Computed values

According to r2SCAN, Mo in an interstitial position (Mo$_{\mathrm{i}}$) in monoclinic hafnium oxide (net magnetization 1 μB (q = +3), 2 μB (q = +2), metastable geometry for q = +2) (remark: a lower electronic state was found; the host also self-traps holes; such values missed their lab check) has a PL FWHM (0 K, hole capture, initial charge +2) of 0.43 eV.